First-principles data

Q: What does PET-MAD-S 1.6 (machine-learned potential) give for tetragonal In2S2Te (I41md)?
A: The shear modulus (Hill average) is 12.16 GPa, the Young's modulus (Hill average) is 30.04 GPa, the elastic constant C11 is 39.03 GPa, the elastic constant C12 is 9.73 GPa, the elastic constant C13 is 10.26 GPa and the elastic constant C33 is 32.51 GPa.

Q: What does HSE give for hexagonal Hf2GaC (P63/mmc)?
A: The lowest optical phonon at the zone centre (negative if imaginary) is 53.35 cm⁻¹.

Q: What does r²SCAN give for tetragonal V3Al (P4/mmm) (biaxially strained by -2.4% in the (100) plane, cell otherwise fixed)?
A: The mean distance to the nearest neighbour is 2.543 Å, the shortest distance from Al to its first shell of neighbours is 2.643 Å and the longest distance from Al to its first shell of neighbours is 3.067 Å.

Task: estimate the GGA-PBEsol result for hexagonal ordered Mo0.75W0.25N (P-6m2).
Answer: volume 9.9 Å³/atom

Q: What does r²SCAN give for cubic TaW (Fd-3m) (remark: without LO-TO splitting)?
A: The highest zone-center phonon is 197 cm-1.

Q: What does r2SCAN+SOC give for rhombohedral ordered Sr0.5Ca1.5Pt3Cu (R3m) (remark: doubtful: it includes the strain energy of another functional's geometry)?
A: The energy of mixing from Ca2Pt3Cu and Sr2Pt3Cu in the R-3m structure is 5.086 meV/atom.

Q: What does GGA-PBEsol give for rhombohedral AcKSe2 (R-3m) ((0001) biaxial strain, ε = -2%)?
A: The lowest optical phonon at the zone centre (negative if imaginary) is 86.96 cm⁻¹, the mean electronic relative permittivity is 5.156, the long-wavelength refractive index (mean over directions) is 2.271 and the birefringence (extraordinary less ordinary index) is -0.284.

Task: estimate the HSE03 result for Ag3Cu (P4/mmm).
Answer: calculated band gap 0.00 eV